Calculated properties

trigonal Sn₂SiS₂Se₄ (space group P3m1) was studied in rVV10, where its Voigt–Reuss–Hill shear modulus equals 17.95 GPa, its Young's modulus (Voigt–Reuss–Hill average) equals 46.18 GPa, its elastic stiffness c11 equals 101.2 GPa, its elastic stiffness c12 equals 37.95 GPa and its elastic stiffness c13 equals 17.10 GPa.

Within SevenNet-0 (machine-learned potential), trigonal Th₂NSbO (space group P3m1) is found to have a Voigt–Reuss–Hill shear modulus of 38.28 GPa, a Young's modulus (Voigt–Reuss–Hill average) of 102.5 GPa, an elastic stiffness c11 of 145.9 GPa, an elastic stiffness c12 of 82.26 GPa, an elastic stiffness c13 of 82.21 GPa and an elastic stiffness c33 of 171.5 GPa.

hexagonal TiAu₅ (space group P6̄2m) was studied in HSE06, where its Voigt–Reuss–Hill shear modulus equals 39.46 GPa, its Young's modulus (Voigt–Reuss–Hill average) equals 109.1 GPa, its elastic stiffness c11 equals 233.0 GPa, its elastic stiffness c12 equals 151.3 GPa, its elastic stiffness c13 equals 103.8 GPa and its elastic stiffness c33 equals 216.2 GPa.

Within MACE-MPA-0 (machine-learned potential), tetragonal Cu₂NiIn (space group P4/mmm) is found to have a Voigt–Reuss–Hill shear modulus of 46.30 GPa, a Young's modulus (Voigt–Reuss–Hill average) of 122.9 GPa, an elastic stiffness c11 of 145.6 GPa, an elastic stiffness c12 of 111.6 GPa, an elastic stiffness c13 of 95.61 GPa and an elastic stiffness c33 of 167.1 GPa.

Mg5SSe4 (space group I4/mmm) was studied in MACE-MPA-0 (machine-learned potential), where its Voigt–Reuss–Hill shear modulus equals 42.85 GPa, its Young's modulus (Voigt–Reuss–Hill average) equals 104.7 GPa, its elastic stiffness c11 equals 121.0 GPa, its elastic stiffness c12 equals 31.57 GPa, its elastic stiffness c13 equals 35.78 GPa and its elastic stiffness c33 equals 117.3 GPa.

Within PET-OMat-S (machine-learned potential), ZrRhAs (space group F-43m) is found to have a Voigt–Reuss–Hill shear modulus of 55.59 GPa, a Young's modulus (Voigt–Reuss–Hill average) of 147.7 GPa, an elastic stiffness c11 of 198.6 GPa, an elastic stiffness c12 of 115.9 GPa, an elastic stiffness c44 of 67.78 GPa and a Poisson's ratio νH in the Hill approximation of 0.328.

rhombohedral RaPdF₆ (space group R3̄m) was studied in PET-MAD-S 1.6 (machine-learned potential), where its Voigt–Reuss–Hill shear modulus equals 20.12 GPa, its Young's modulus (Voigt–Reuss–Hill average) equals 53.94 GPa, its elastic stiffness c11 equals 85.44 GPa, its elastic stiffness c12 equals 41.39 GPa, its elastic stiffness c13 equals 33.32 GPa and its elastic stiffness c33 equals 122.8 GPa.

rhombohedral ZnAlBiTe (space group R3m) was studied in PET-OMat-S (machine-learned potential), where its Voigt–Reuss–Hill shear modulus equals 23.95 GPa, its Young's modulus (Voigt–Reuss–Hill average) equals 59.90 GPa, its elastic stiffness c11 equals 74.84 GPa, its elastic stiffness c12 equals 24.96 GPa, its elastic stiffness c13 equals 19.27 GPa and its elastic stiffness c33 equals 83.92 GPa.

tetragonal ordered Hf₀.₇₅Ti₀.₂₅GaSb (space group I4mm) was studied in PET-OMat-S (machine-learned potential), where its Voigt–Reuss–Hill shear modulus equals 35.01 GPa, its Young's modulus (Voigt–Reuss–Hill average) equals 92.01 GPa, its highest zone-center phonon frequency of the computed cell equals 204.6 cm^-1, its TiGaSb–HfGaSb mixing energy (P4/nmm endmembers as reference) equals 8.841 meV/atom, its Poisson's ratio νH in the Hill approximation equals 0.314 and its longitudinal wave speed cL in a polycrystal equals 3.825 km s⁻¹.

Within PET-OMat-S (machine-learned potential), tetragonal K₂HgSe₂ (space group I4/mmm) is found to have a Voigt–Reuss–Hill shear modulus of 4.71 GPa, a Young's modulus (Voigt–Reuss–Hill average) of 12.65 GPa, an elastic stiffness c11 of 21.79 GPa, an elastic stiffness c12 of 10.34 GPa, an elastic stiffness c13 of 5.72 GPa and an elastic stiffness c33 of 33.58 GPa.

Within GAM, orthorhombic ordered Cd₀.₂₅Hg₀.₇₅Se₀.₅Te₀.₅ (space group Cmm2) is found to have a Voigt–Reuss–Hill shear modulus of 11.98 GPa, a Young's modulus (Voigt–Reuss–Hill average) of 31.75 GPa, a Poisson's ratio νH in the Hill approximation of 0.325, a longitudinal wave speed cL in a polycrystal of 2.662 km s⁻¹, a polycrystalline shear wave velocity of 1.354 km s⁻¹ and a Debye temperature from elastic wave velocities of 137.1 K.

Within EAM (force field), PtCuAl (space group Ama2) is found to have a Voigt–Reuss–Hill shear modulus of 30.65 GPa, a Young's modulus (Voigt–Reuss–Hill average) of 85.36 GPa, a Poisson's ratio νH in the Hill approximation of 0.393, a longitudinal wave speed cL in a polycrystal of 3.871 km s⁻¹, a polycrystalline shear wave velocity of 1.628 km s⁻¹ and a Debye temperature from elastic wave velocities of 229.2 K.